Calculations on Si on In's site in ZnInGaO4 [R3m] (ordered model, charge +1, no free-carrier scattering, 1e20 defects/cm³) with HSE06 (partly with r²SCAN force constants) + T-matrix and Boltzmann transport (remark: the same calculation in r2SCAN missed its lab check on dopants that give free carriers; the defect's scattering is probably a little low; the real, disordered material conducts heat much less well) yield a mean phonon-defect scattering rate from the force-constant change alone (0.5 THz) of 0.0051 ns⁻¹, a mean phonon-defect scattering rate from the force-constant change alone (1 THz) of 0.085 ns⁻¹, a mean phonon-defect scattering rate from the force-constant change alone (1.5 THz) of 0.49 ns⁻¹, a mean phonon-defect scattering rate from the force-constant change alone (2 THz) of 1.6 ns⁻¹, a mean phonon-defect scattering rate from the force-constant change alone (3 THz) of 49 ns⁻¹ and a mean phonon-defect scattering rate from the force-constant change alone (4 THz) of 60 ns⁻¹.